Computed values

When the reaction Zr* + 4 F* + 2 Hacac(g) → Zr vacancy + ZrF2(acac)2(g) + 2 HF(g) at a top Zr atom (originally bonded to 6 F) on amorphous-phase ZrF₄ (1.39 nm² cell) is calculated with HSE06-D3(BJ)//r2SCAN+rVV10 (remark: r2SCAN+rVV10 missed its lab check on which materials etch; one site of one small amorphous model), the overall ΔE per removed atom is 2.31 eV. When Ti3AlC (Pm-3m) (r2SCAN structure) is calculated with GGA-PBEsol (remark: the lattice has imaginary phonons at 295 K in one or more functionals), the v_F (Fermi-surface average) is 3.07 ×10⁵ m/s. When [Pb(NH₃)₃(H₂O)₂]2+ (solvent: water) (roughly square pyramidal, singlet) is calculated with ωB97M-V/SMD//B3LYP-D4 with 12 explicit outer waters, the total charge on the outer waters from IAO population analysis is 0.20 e. When the reaction C2* → 2 C* on Si-terminated IrSi(011) (axes b < a < c) is calculated with harmonic transition-state theory on r2SCAN+rVV10//rev-vdW-DF2 (remark: the same calculation in rev-vdW-DF2 missed its lab check on barriers; a lower path, on which other bonds change too, may exist), the decadic logarithm of the forward rate coefficient in s⁻¹ at 200 °C is -15.9, the decadic logarithm of the forward rate coefficient in s⁻¹ at 300 °C is -10.9, the decadic logarithm of the forward rate coefficient in s⁻¹ at 400 °C is -7.3 and the log10 of the reverse rate constant in s⁻¹ at 300 °C, per site at unit coverages is -0.4.